jalpaite (Ag3CuS2) by r²SCAN => energy separation between the two highest valence bands 0.29 eV
C20H28N6O6 in P-1 by r2SCAN+rVV10 => energy separation between the two highest valence bands 0.03 eV
PbPtO2 in Imma by r²SCAN => energy separation between the two highest valence bands 1.72 eV
CsNdO7Ta2 in P4/mmm by r²SCAN => energy separation between the two highest valence bands 0.00 eV
Mo2Te3Se in P-6m2 by r2SCAN+rVV10 => energy separation between the two highest valence bands 0.04 eV
AgCd2GaTe4 in I-42m by r2SCAN+rVV10 => energy separation between the two highest valence bands 0.03 eV
Li4O7P2 in P-1 by r²SCAN => energy separation between the two highest valence bands 0.00 eV
Cl6In2LaLi in C2/m by r2SCAN+rVV10 => energy separation between the two highest valence bands 0.00 eV
La6ZnGe2S14 in P3 by r²SCAN => energy separation between the two highest valence bands 0.01 eV
C11H11NO5 in P-1 by r2SCAN+rVV10 => energy separation between the two highest valence bands 0.02 eV
BiHg2K3O6 in C2/m by r²SCAN => energy separation between the two highest valence bands 0.30 eV
F5RbSbTl in Cmcm by r²SCAN => energy separation between the two highest valence bands 0.06 eV
ScHBrCl in P63mc by r2SCAN+rVV10 => energy separation between the two highest valence bands 0.30 eV
AgS3SnY in Pnma by r²SCAN => energy separation between the two highest valence bands 0.15 eV
AsNaZn in P4/nmm by r²SCAN => energy separation between the two highest valence bands 0.00 eV
Cr2Cs3HO8 in C2/m by r²SCAN => energy separation between the two highest valence bands 0.00 eV